{"formula": "β-Si3N4", "sg": "P63/m", "case": "interstitial Si, charge +1, spin 1/2, about S6 symmetry, nucleus: N with 3 Si at 1.75 to 1.77 Å, 2.52 Å from the atom with the most spin, mean of 6 alike", "xc": "DD-PBE0 on HSE06 geometries", "isotropic ¹⁴N hyperfine coupling a [MHz]": 2.67, "axial ¹⁴N hyperfine coupling b (A∥ = a + 2b) [MHz]": 0.99, "quadrupole coupling eQVzz/h of ¹⁴N [MHz]": -1.81, "net spin on the atom (in its Voronoi cell) [electrons]": 0.022}